We ran r2SCAN+rVV10 on BaRhIn (space group P2_1/c, monoclinic) and found that its bulk elastic modulus is 33 GPa.

We ran r2SCAN+rVV10 on Sr3Sn4As5 (space group P-3m1, trigonal) and found that its bulk elastic modulus is 47 GPa.

We ran r²SCAN on Ca5LaCu16Al7 (space group P4/mmm) and found that its bulk elastic modulus is 80 GPa.

We ran r²SCAN on double perovskite Ba2ScTaO6 (space group Fm-3m) and found that its bulk elastic modulus is 163 GPa.

When Ti29N31 (space group P-1) is calculated with r²SCAN, the bulk elastic modulus is 282 GPa.

We ran r²SCAN on Pt2AlSi (space group Pmn2_1, orthorhombic) and found that its bulk elastic modulus is 186 GPa.

When RbY2AsTe2 (space group P-3m1, trigonal) is calculated with r2SCAN+rVV10, the bulk elastic modulus is 44 GPa.

We ran r2SCAN+rVV10 on CaMgBi (space group I4/mmm) and found that its bulk elastic modulus is 43 GPa.